With r2SCAN + SOC, we obtain for CoCaAs2 (P4/nmm) a μ_orb of Co (spins ∥ c) of 0.046 μB.

With r2SCAN + SOC, we obtain for CaMnO3 (P6322) a μ_orb of Mn (spins ∥ c) of -0.011 μB and a m_orb(Mn) for M ∥ a of -0.012 μB.

With r2SCAN + SOC, we obtain for Ga8FeLu2 (P4/mmm) a μ_orb of Fe (spins ∥ c) of 0.055 μB.

With r2SCAN + SOC, we obtain for MnPd4Au4 (I4/mmm) a μ_orb of Mn (spins ∥ c) of 0.013 μB and a m_orb(Mn) for M ∥ a of 0.017 μB.

With r2SCAN + SOC, we obtain for Co5Ti4Y (P4/mmm) a μ_orb of Y (spins ∥ c) of -0.007 μB.

With r2SCAN + SOC, we obtain for RhCaSr2O6 (Fm-3m) a μ_orb of Rh (spins ∥ c) of 0.010 μB, a μ_orb of O (spins ∥ c) of 0.006 μB and a m_orb(Rh) for M ∥ a of 0.011 μB.

Calculations on CrS2 (P-3m1) with r2SCAN + SOC yield a μ_orb of Cr (spins ∥ c) of -0.023 μB, a μ_orb of S (spins ∥ c) of 0.002 μB, a m_orb(Cr) for M ∥ a of -0.019 μB and a m_orb(S) for M ∥ a of 0.002 μB.

Calculations on Co5Fe2 (P-1) with r2SCAN + SOC yield a m_L(Fe) with the spin axis along [1 0.10 0.12] of 0.052 μB and a m_L(Fe) with the spin axis along [0.04 1 0.33] of 0.052 μB.

With r2SCAN + SOC, we obtain for InPd8Mn2 (C2/m) an orbital moment μ_L of Mn for b-axis magnetisation of 0.017 μB and a m_L(Mn) with the spin axis along [0.16 0 1] of 0.016 μB.

With r2SCAN + SOC, we obtain for YNbNi10 (Pmmm) a μ_orb of Y (spins ∥ c) of -0.004 μB and an orbital moment μ_L of Y for b-axis magnetisation of -0.003 μB.

With r2SCAN + SOC, we obtain for VCo4Pt (P6/mmm) a μ_orb of V (spins ∥ c) of -0.017 μB, a μ_orb of Co (spins ∥ c) of 0.060 μB, a μ_orb of Pt (spins ∥ c) of 0.048 μB and a m_orb(V) for M ∥ a of -0.021 μB.

Calculations on La3Mn4Sn4 (Immm) with r2SCAN + SOC yield a μ_orb of Mn (spins ∥ c) of 0.009 μB and an orbital moment μ_L of Mn for b-axis magnetisation of 0.011 μB.

With r2SCAN + SOC, we obtain for TiMnCo2Ir2Ga2 (P-4m2) a m_orb(Co) for M ∥ a of 0.018 μB and a m_orb(Ir) for M ∥ a of -0.012 μB.

With r2SCAN + SOC, we obtain for Sc4FeAg3 (P4/mmm) a μ_orb of Fe (spins ∥ c) of 0.056 μB and a m_orb(Fe) for M ∥ a of 0.061 μB.

Calculations on Co2Mn (I4/mmm) with r2SCAN + SOC yield a μ_orb of Mn (spins ∥ c) of 0.014 μB, a μ_orb of Co (spins ∥ c) of 0.068 μB and a m_orb(Mn) for M ∥ a of 0.016 μB.

With r2SCAN + SOC, we obtain for FeMo2Ta3 (P4/mmm) a μ_orb of Mo (spins ∥ c) of 0.008 μB and a m_orb(Mo) for M ∥ a of 0.008 μB.

With r2SCAN + SOC, we obtain for ZnCoFe (I4mm) a μ_orb of Fe (spins ∥ c) of 0.059 μB and a m_orb(Fe) for M ∥ a of 0.068 μB.

With r2SCAN + SOC, we obtain for Co4PdPt5 (P4/mmm) a μ_orb of Pd (spins ∥ c) of 0.020 μB and a m_orb(Pd) for M ∥ a of -0.005 μB.

With r2SCAN + SOC, we obtain for GaMnCr (I4mm) a μ_orb of Cr (spins ∥ c) of -0.017 μB, a μ_orb of Mn (spins ∥ c) of 0.013 μB, a μ_orb of Ga (spins ∥ c) of -0.004 μB, a m_orb(Cr) for M ∥ a of -0.016 μB, a m_orb(Mn) for M ∥ a of 0.011 μB and a m_orb(Ga) for M ∥ a of -0.001 μB.

With r2SCAN + SOC, we obtain for FeAl2 (Cmcm) a μ_orb of Fe (spins ∥ c) of 0.033 μB and an orbital moment μ_L of Fe for b-axis magnetisation of 0.033 μB.

Calculations on Mn2GaN (P63/mmc) with r2SCAN + SOC yield a m_orb(Mn) for M ∥ a of 0.002 μB and a μ_orb of Mn (spins ∥ c) of 0.003 μB.

Calculations on Pd9MnTi2 (P4/mmm) with r2SCAN + SOC yield a μ_orb of Mn (spins ∥ c) of 0.013 μB and a m_orb(Mn) for M ∥ a of 0.013 μB.

With r2SCAN + SOC, we obtain for FeZrSi (P4/nmm) a μ_orb of Zr (spins ∥ c) of -0.006 μB, a μ_orb of Fe (spins ∥ c) of 0.058 μB, a m_orb(Zr) for M ∥ a of -0.018 μB and a m_orb(Fe) for M ∥ a of 0.067 μB.

With r2SCAN + SOC, we obtain for SnFe2P (Pmmn) a m_orb(Fe) for M ∥ a of 0.049 μB and a μ_orb of Fe (spins ∥ c) of 0.045 μB.